Computed values

When Y4PtAu3Sn4 (P-43m) is calculated with PBEsol, the density is 9.23 g/cm³, the energy above competing phases is 12 meV/atom and the states at Fermi level is 0.30 per eV per atom.
We ran r²SCAN on Ag1 Ca1 I3 (C2/m) and found that its density is 4.49 g/cm³, its energy above competing phases is 20 meV/atom and its cohesive energy is 2.97 eV/atom.
We ran r²SCAN on B1 Ge2 O6 Tl1 (I41/a) and found that its density is 5.43 g/cm³, its energy above competing phases is 26 meV/atom and its cohesive energy is 5.17 eV/atom.
We ran r²SCAN on Be3 Si1 Ti2 (P63/mmc) and found that its density is 3.63 g/cm³, its energy above competing phases is 33 meV/atom, its cohesive energy is 4.68 eV/atom and its states at Fermi level is 0.49 per eV per atom.
When As3 Ba2 Ca2 F5 Zn3 (R-3m) is calculated with r²SCAN, the density is 4.89 g/cm³, the energy above competing phases is 73 meV/atom and the cohesive energy is 4.18 eV/atom.
We ran r²SCAN on MnIn2O4 (Fd-3m) and found that its density is 6.28 g/cm³, its energy above competing phases is 13 meV/atom and its cohesive energy is 4.63 eV/atom.
We ran r²SCAN on Ba(O2)3 (C2/c) and found that its density is 3.40 g/cm³, its energy above competing phases is 76 meV/atom and its cohesive energy is 3.56 eV/atom.
We ran r²SCAN on Bi3 Co1 Hf3 Rh2 (Imm2) and found that its density is 12.59 g/cm³, its energy above competing phases is 8 meV/atom and its cohesive energy is 5.21 eV/atom.